Simulation summary

r2SCAN+rVV10 predicts that CoHfS3 (R-3) has a largest site-resolved magnetic moment of 2.39 μ_B, a magnetization of 0.00 T and a magnetic energy difference ΔE = E_other − EFM (lowest-energy other order) of -39 meV per magnetic atom.

r2SCAN+rVV10 gives AgTiNbO5 (P-1) a volume per atom of 12.4 A^3/atom.

r2SCAN+U gives a TiV₂O₄(013) slab (No. 74) (remark: may be polar) an E_surf of 1.36 J/m².

DFT (PBEsol) predicts that a CrSi₂(110) slab (No. 139) (no spin) has a vacuum work function of 4.30 eV. Experimentally, CrSi2 (C40, P6222) has a work function of 3.9 eV.

DFT (r2SCAN) predicts that Au₂GeMoO₆ (No. 2) has a calculated direct band gap of 1.23 eV.

DFT (r2SCAN) predicts that TaMn₂GeC₂ (No. 194) has a formation energy from the elements of -0.22 eV per atom.

r2SCAN+rVV10 predicts that Zn₂WO₅ (No. 2) has a volumetric mass density of 6.89 g/cm³, an energy relative to competing phases of 40 meV per atom and an energy of cohesion of 5.27 eV per atom.

DFT (r2SCAN) predicts that TeO₃ (No. 204) has a volumetric mass density of 6.02 g/cm³, an energy relative to competing phases of 40 meV per atom and an energy of cohesion of 3.59 eV per atom. Measurements on TeO3 (amorphous) find a density of 5075 kg/m³.

DFT (r2SCAN) predicts that Y₃IrO₆ (No. 148) has a B0 of 104 GPa.

r2SCAN+U gives Fe₂OF₄ (No. 14) a total magnetic moment per atom of 0.00 Bohr magnetons per atom.

DFT (r2SCAN) predicts that HgFeO3 (R-3c) (remark: the magnetic order is undecided) has a largest site-resolved magnetic moment of 3.17 μ_B, a magnetization of 0.85 T, an abs(P(EF)) of 100 % and a magnetic energy difference ΔE = E_other − EFM (lowest-energy other order) of 3 meV per magnetic atom.

DFT (r2SCAN) gives Mn₃Co₂Ga (No. 65) a formation energy from the elements of -0.23 eV per atom.

r2SCAN+rVV10 gives WSe₅ (No. 4) a formation energy from the elements of -0.21 eV per atom.

r2SCAN+rVV10 gives Mg₃Rh₂Sb₄ (No. 164) a volumetric mass density of 6.43 g/cm³, an energy relative to competing phases of 31 meV per atom, an energy of cohesion of 3.65 eV per atom and a N(EF) of 0.27 per eV per atom.

hybrid DFT (HSE06) predicts that Zn₂OS (No. 122) has a calculated energy band gap of 2.56 eV. When ZnO0.5S0.5 (alloy) is measured, the band gap is 2.6 eV (film).

DFT (r2SCAN) gives B46C13 (P1) a calculated energy band gap of 3.24 eV.

r2SCAN+U gives NiGeRuO₅ (No. 2) a largest site-resolved magnetic moment of 1.66 μ_B, a magnetization of 0.00 T and a magnetic energy difference ΔE = E_other − EFM (lowest-energy other order) of -32 meV per magnetic atom.

DFT (r2SCAN) gives CaTaWC (Cmcm) a formation energy from the elements of -0.26 eV per atom.

DFT (r2SCAN) predicts that Ti₃B (No. 11) has a formation energy from the elements of -0.43 eV per atom.

DFT (r2SCAN) predicts that Mg₂TaO₄ (No. 1) has a volume per atom of 11.3 A^3/atom.

DFT (r2SCAN) predicts that SrCdAlF₇ (No. 18) has a calculated direct band gap of 5.88 eV.

DFT (r2SCAN) gives Sc2VON2 (P21/m) (no spin) a formation energy from the elements of -2.26 eV per atom.

DFT (r2SCAN) gives NaFe₄As₁₂ (No. 204) a modulus of rigidity (G) of 79 GPa and a modulus of elasticity in tension of 189 GPa.

PBEsol+DMFT at 600 K with a fixed double counting gives Fe₂Co₃Sn (No. 129) a relative DMFT spectral weight of the magnetic ions at the poorer gap edge (taken as 0 for no gap or a gap set by a wide band) of 0.00 % and a DMFT average long-lived local moment per Fe atom of 2.58 μ_B.